Computed values

transition-state theory on optB88-vdW//r2SCAN+rVV10 (no better than guessing on published processes) run on clean Mo(110) compared with amorphous HfO2 with an OH density of 6.7 nm⁻², initial uptake of tetrakis(dimethylamido)hafnium after the inhibitor butanal (100 Pa; a full layer wherever it stays), 10 Pa precursor partial pressure (remark: r2SCAN+rVV10 missed its lab check on sticking probabilities; first steps on ideal surfaces, not a film's selectivity; one patch of a glass that a learned potential made; this approach missed its lab check on selectivity; uptake on HfO2 is rough; uptake on Mo(110) may be too high) finished: log10 of the ratio of the uptake rate on Mo(110) to that on HfO2 at 150 °C = -37.5, log10 of the ratio of the uptake rate on Mo(110) to that on HfO2 at 250 °C = -32.3, log10 of the ratio of the uptake rate on Mo(110) to that on HfO2 at 350 °C = -28.7